Calculated properties

the reaction CH* + O* → OH* + C* on Rh(211) by r2SCAN+rVV10//rev-vdW-DF2 (remark: not checked against measurements; the slab's lower magnetic state isn't used) → reaction energy with each species adsorbed separately -0.38 eV
InGaZnO4 (P2/m), N on O's site next to a vacancy of In, Ga and Zn ordered in rows, charge 0, spin 1, on the In site with 6 O at a mean 2.19 Å and the O site with 1 Ga and 3 In at a mean 2.15 Å, about C1 symmetry, nucleus: In with 5 O at 2.10 to 2.24 Å and 1 N at 2.36 Å, 2.36 Å from the atom with the most spin by PBEsol on HSE06 geometries → e²Qq/h of ¹¹⁵In 173 MHz, spin-up minus spin-down electron count in the atom's Voronoi cell 0.046 electrons
ZrN (zirconium nitride) (Fm-3m, no. 225), interstitial Ni diffusion by DFT-r2SCAN (remark: not checked against measurements) → migration barrier in all three dimensions 0.45 eV, formation energy of the highest transition state for Ni migration, referenced to bulk Ni 6.27 eV
hydroxylated (101) surface of α-cristobalite SiO2, 4.9 OH nm⁻², all single silanols, reaction O-MoCl4* + GeH4 → O-MoHCl3* + GeH3Cl (ligand swap with a co-reactant; following O-H* + MoCl5 → O-MoCl4* + HCl; the grafted Mo is bonded to one O of the surface), 1.63 nm² surface cell by r2SCAN+rVV10 → zero-point vibrational contribution to the activation energy out of the adsorbed precursor state 0.00 eV, ZPE(TS) − ZPE(separated reactants) 0.05 eV, zero-point vibrational energy (ZPVE) correction to the adsorption energy of the reactant before it reacts 0.05 eV, ΔZPE of reaction (separated reactants → separated products) 0.03 eV
bare W(110) slab, reaction Hf(NO3)4 → HfN4O12* (with its ring open) at a full inhibitor layer of acetic acid (bound by AcOH → C2H3O2* + ½ H2; 7.4 per nm²), less one molecule per cell,, 1.48 nm² supercell by r2SCAN+rVV10 (remark: an unconfirmed saddle; the inhibitors move aside, over an unknown barrier) → reacting N–O bond distance at the saddle point 1.35 Å, reacting N–W bond distance at the saddle point 3.63 Å, reacting O–W bond distance at the saddle point 1.99 Å
the aqueous cleavage of the Si-C bond of SiF3-CH2SiH3 (a cluster model of SiC or SiCO) by acid hydrolysis with H3O⁺, 3 further explicit waters, etchant at 1 mol/L, an alternative to the lowest path found, associative path by LC-ωPBE-D3(BJ)/SMD//B3LYP-D4 (remark: this method missed its lab check; probably too high, as the hydronium must stay beside the bond) → Gibbs free energy barrier at 25 °C (largest rise from the reactants or any preceding minimum) 183.5 kJ/mol
*SiCl3OCH3 → *SiCl2OCH3 + *Cl on TaSi2(10-12) (Si-terminated) by RPBE//rev-vdW-DF2 → transition-state level on the energy profile, with the gas-phase reactant as zero 1.03 eV
monoclinic hafnium oxide, C-on-O substitution, threefold-coordinated O site, charge state +4, C relaxed off-site into an interstitial–vacancy-like configuration, free-carrier scattering neglected, defect concentration 1×10²⁰ cm⁻³, lattice parameters a < b < c by PBEsol (partly with r2SCAN force constants) + T-matrix and Boltzmann transport (remark: the same calculation in r2SCAN missed its lab check on dopants that give free carriers; the defect's scattering is probably a little low; the host's anharmonic force constants fit less well than usual) → lattice contribution to the thermal conductivity parallel to a at 300 K 8.83 W m-1 K-1, b-axis lattice thermal conductivity κ_lat at 300 K 9.86 W m-1 K-1, lattice thermal conductivity perpendicular to the ab plane at 300 K 7.89 W m-1 K-1
CO2 on the bare ruthenium (0001) surface, molecularly adsorbed at 0.99 per nm² by r2SCAN+rVV10 (remark: this method missed its lab check) → adsorption energy E_ads (negative = exothermic) -0.70 eV
Mn/Cu(100) (single adatom) by r2SCAN+rVV10 (remark: this method missed its lab check on metal adatoms) → adsorption energy relative to the free atom (negative = bound) -2.823 eV
perovskite SrHfO3 with 1 substitutional Al_Hf and 1 interstitial H in 8 formula units, space group P1, fully optimized lattice, most stable atomic arrangement found by HSE06 on r2SCAN+rVV10 geometries (remark: not checked against measurements) → calculated band gap 5.73 eV
hafnon (hafnium silicate), F-on-O substitution, charge 0, spin 1/2, about Cs symmetry, nucleus: O with 1 Si at 1.61 Å and 2 Hf at 2.17 Å, 1.61 Å from the atom with the most spin by DFT-HSE06 (remark: this charge is never the stable one) → isotropic ¹⁷O hyperfine constant A_iso -66.5 MHz, electron–nuclear dipolar coupling constant T for ¹⁷O (A∥ = A_iso + 2T) -9.28 MHz, spin-up minus spin-down electron count in the atom's Voronoi cell 0.058 electrons, s-orbital spin population in the atom's PAW sphere 0.007 electrons, N_p↑ − N_p↓ in the atom's PAW sphere 0.038 electrons